We ran PBEsol+SOC on the (10-10) surface of Fe-Co-Pt-Ni compound Fe2Co2PtNi in P-3m1 (t_film = 3.5 Å) and found that its density of states within about 0.2 eV of the Fermi energy is 0.933 states/eV per atom, its maximum site-projected spin moment is 2.958 μB and its magnitude of the largest atomic orbital magnetic moment is 0.072 μB. When the (010) surface of titanium molybdenum silicide (Ti3MoSi4) in Cmc2_1 (t_film = 9.9 Å) is calculated with WC, the density of states within about 0.2 eV of the Fermi energy is 0.765 states/eV per atom. We ran vdW-DF2 on the Y-Ru-Ni compound Y3Ru2Ni in P4/mmm and found that its density of states within about 0.2 eV of the Fermi energy is 0.383 states/eV per atom. When the (10-10) surface of Sc-Zr-Al compound Sc2ZrAl6 in P6/mmm (t_film = 19.9 Å) is calculated with DFT-r2SCAN, the density of states within about 0.2 eV of the Fermi energy is 0.412 states/eV per atom. We ran DFT-r2SCAN on the (11-20) surface of RbPdF6 in R-3m (11.6 Å film) and found that its density of states within about 0.2 eV of the Fermi energy is 1.472 states/eV per atom. We ran r2SCAN+D4 on the (100) surface of Sr-Ag-In compound Sr2Ag2In in C2/c (t_film = 5.1 Å) and found that its density of states within about 0.2 eV of the Fermi energy is 0.672 states/eV per atom. When the (010) surface of Sr2Au2Sb in Immm (9.9 Å film) is calculated with DFT-r2SCAN (remark: doubtful), the density of states within about 0.2 eV of the Fermi energy is 0.357 states/eV per atom. When the (100) surface of Np2Pt2In in P4/mbm (11.4 Å film) is calculated with DFT (LDA), the density of states within about 0.2 eV of the Fermi energy is 3.462 states/eV per atom, the DOS spin polarization near E_F is 83.74 % and the maximum site-projected spin moment is 3.891 μB.